Crystal	Case	Functional	Remark	Result
cluster of 4 Sb atoms on Si(111) with each top Si atom bonded to one CH₃	lowest-energy structure found, unreacted with the surface	r²SCAN+rVV10	this method missed its lab check; may include a change of the surface itself	dissociation energy for loss of one atom as an isolated adatom 3.75 eV
a 5-atom Ni cluster on Al(111)	lowest form found, unreacted with the surface	r²SCAN+rVV10	this method missed its lab check; a larger cell may hold a lower, longer shape; rests on an intact structure that is metastable against reacting with the surface	dissociation energy for loss of one atom as an isolated adatom 0.90 eV
3-atom Ti cluster on bare TiN(111), ending in Ti	lowest-energy structure found, unreacted with the surface	r²SCAN+rVV10	this method missed its lab check; the program warned about an electronic state; the slab's magnetism may be an artefact	dissociation energy for loss of one atom as an isolated adatom 0.49 eV
cluster of 6 Ta atoms on a single layer of 1T-HfS₂	lowest-energy structure found, unreacted with the surface	r²SCAN+rVV10	this method missed its lab check; rests on an intact structure that is metastable against reacting with the surface; the program warned about an electronic state	dissociation energy for loss of one atom as an isolated adatom 1.60 eV
Rh_4 cluster on monolayer MoS₂	lowest-energy structure found, unreacted with the surface	rev-vdW-DF2	the same calculation in r2SCAN+rVV10 missed its lab check; rests on an intact structure that is metastable against reacting with the surface	dissociation energy for loss of one atom as an isolated adatom 1.11 eV
Ir_6 cluster on α-cristobalite SiO₂(101) (4.9 NH₂/nm²)	lowest-energy structure found, unreacted with the surface	PBEsol	the same calculation in r2SCAN+rVV10 missed its lab check; may include a change of the surface itself; rests on an intact structure that is metastable against reacting with the surface; the program warned about an electronic state; the surface is metastable, as it has a lower form	dissociation energy for loss of one atom as an isolated adatom 2.52 eV; energy to split into supported clusters of 4 and 2 atoms 3.47 eV
a 6-atom Ag cluster on monolayer WS2	lowest form found, unreacted with the surface	r²SCAN+rVV10	this method missed its lab check; the program warned about an electronic state	dissociation energy for loss of one atom as an isolated adatom 2.09 eV
a 3-atom W cluster on bare GaN(10-10)	lowest form found, unreacted with the surface	rev-vdW-DF2	the same calculation in r2SCAN+rVV10 missed its lab check; rests on an intact structure that is metastable against reacting with the surface	dissociation energy for loss of one atom as an isolated adatom 1.30 eV
W ad-cluster of 5 atoms on Cu(111)	lowest-energy structure found, unreacted with the surface	r²SCAN+rVV10	this method missed its lab check; rests on an intact structure that is metastable against reacting with the surface	dissociation energy for loss of one atom as an isolated adatom 2.99 eV
4-atom Cu cluster on bare Si0.5Ge0.5(100), with buckled dimers (p(2×2))	lowest-energy structure found, unreacted with the surface	PBEsol	the same calculation in r2SCAN+rVV10 missed its lab check; may include a change of the surface itself; an atom lies within the surface	dissociation energy for loss of one atom as an isolated adatom 0.77 eV
Mo_4 supported on β-Si₃N₄ (101̄0) with 4.5 NH₂ per nm² and 4.5 NH per nm²	lowest-energy structure found, unreacted with the surface	rev-vdW-DF2	the same calculation in r2SCAN+rVV10 missed its lab check; may include a change of the surface itself; rests on an intact structure that is metastable against reacting with the surface; the program warned about an electronic state	dissociation energy for loss of one atom as an isolated adatom 4.45 eV
3-atom W cluster on hydroxylated α-Al₂O₃(0001), with 15.3 bridging OH per nm²	lowest-energy structure found, unreacted with the surface	rev-vdW-DF2	the same calculation in r2SCAN+rVV10 missed its lab check; may include a change of the surface itself; rests on an intact structure that is metastable against reacting with the surface	dissociation energy for loss of one atom as an isolated adatom 4.93 eV
supported Ru_4 cluster on bare ZrN(100)	lowest-energy structure found, unreacted with the surface	RPBE	the same calculation in r2SCAN+rVV10 missed its lab check; the program warned about an electronic state	dissociation energy for loss of one atom as an isolated adatom 0.49 eV
supported Cu_4 cluster on bare InP(110)	lowest-energy structure found, unreacted with the surface	r²SCAN+rVV10	this method missed its lab check; an atom lies within the surface; may include a change of the surface itself; includes the cost of raising sunken adatoms to the surface; rests on an intact structure that is metastable against reacting with the surface	dissociation energy for loss of one atom as an isolated adatom 0.91 eV
Rh_6 on clean distorted-cubic TaN(100)	lowest-energy structure found, unreacted with the surface	PBEsol	the same calculation in r2SCAN+rVV10 missed its lab check; a larger cell may hold a lower, longer shape; rests on an intact structure that is metastable against reacting with the surface; a soft, vacancy-free slab, unlike the real crystal	dissociation energy for loss of one atom as an isolated adatom 0.79 eV
Ag 6-mer on monolayer hexagonal BN	lowest-energy structure found, unreacted with the surface	rev-vdW-DF2	the same calculation in r2SCAN+rVV10 missed its lab check; the program warned about an electronic state	dissociation energy for loss of one atom as an isolated adatom 2.25 eV
Mo ad-cluster of 5 atoms on Ti(0001)	lowest-energy structure found, unreacted with the surface	RPBE	the same calculation in r2SCAN+rVV10 missed its lab check; rests on an intact structure that is metastable against reacting with the surface; the slab's magnetism may be an artefact	dissociation energy for loss of one atom as an isolated adatom 0.75 eV; energy to split into supported clusters of 3 and 2 atoms 0.98 eV
supported Cu_3 cluster on bare GaAs(110)	lowest-energy structure found, unreacted with the surface	r²SCAN+rVV10	this method missed its lab check; an atom lies within the surface	dissociation energy for loss of one atom as an isolated adatom 0.36 eV
Cu_5/TiO₂(110) (rutile, clean surface)	lowest-energy structure found, unreacted with the surface	rev-vdW-DF2	the same calculation in r2SCAN+rVV10 missed its lab check; the program warned about an electronic state; depends on the slab's thickness	dissociation energy for loss of one atom as an isolated adatom 1.52 eV
Cu_6 on unpassivated Ge(100) p(2×2) (buckled-dimer reconstruction)	lowest-energy structure found, unreacted with the surface	PBEsol	the same calculation in r2SCAN+rVV10 missed its lab check; an atom lies within the surface; may include a change of the surface itself; includes the cost of raising sunken adatoms to the surface	dissociation energy for loss of one atom as an isolated adatom 0.45 eV